DFT results

PBEsol predicts that tetragonal Zr<sub>3</sub>Fe<sub>2</sub>Au (P4/mmm, tetragonal) has a density of states within about 0.2 eV of the Fermi level of 0.754 states/eV per atom, a shear modulus (Hill average) of 44.60 GPa, a Young's modulus (Hill average) of 122.3 GPa, an elastic constant C11 of 229.3 GPa, an elastic constant C12 of 98.24 GPa and an elastic constant C13 of 137.8 GPa.